DFT results

According to r2SCANh, Ta substituting for V in H2VO3 (C2/c) (25% Ta) (remark: doubtful) has a calculated maximum bandgap in the neighbourhood of the Fermi energy of 1.015 eV.

At the HSE12 level, Ag$_{2}$CdGeSTe$_{3}$ (Ama2) shows a calculated electronic band gap of 0.73 eV.

At the GGA-PBEsol level, a (100)-oriented film of CaCuP$_{2}$ (about 10 Å thick (on the ordered crystal's own axes), with La for the outermost Ca) shows a net magnetic moment μ of 0.03 μB per atom.

At the SCAN+rVV10 level, P at the S position (next to 1 Mo and 2 Ti) in TiMo$_{2}$S$_{3}$Se$_{3}$ (Cm) (1 in 9) (remark: doubtful: it includes the strain energy of another functional's geometry) shows a substitutional energy of 1.95 eV.

According to MACE-MPA-0 (machine-learned potential), a neutral Ta-on-Sn antisite in Ti$_{2}$TaSn (P4$_{2}$/mmc) (32-atom cell, from the pure elements) has a formation energy E$_{f}$ of 1.04 eV.

According to DFT-LDA, the (100) ScIrGa surface (Pnma) (6.3 Å film) has an electronic density of states near the Fermi level (within about 0.2 eV) of 0.633 states/eV per atom.

According to HSE, ScZr$_{3}$Cu$_{4}$ (P4/mmm) has a calculated electronic band gap of 0.00 eV.

At the r²SCAN level, the (110) K$_{2}$Pd$_{3}$Se$_{4}$ surface (Fmmm) (8.2 Å film) shows an average nearest-neighbor distance of 2.628 Å, a z$_{max}$ − z$_{min}$ of the slab's atomic positions of 6.766 Å and a minimum interatomic distance of 2.367 Å.